Within hybrid DFT (HSE06), Li3Nd3W2O12 (Ia-3d) (remark: 4f levels left out) is found to have a calculated bandgap energy of 4.80 eV. Within DD-r2SCANH with spin-orbit coupling, chalcopyrite LiGaTe2 is found to have a calculated bandgap energy of 2.56 eV. Experimentally, it has a band gap of 2.41 eV (chalcopyrite, single crystal, 298 K).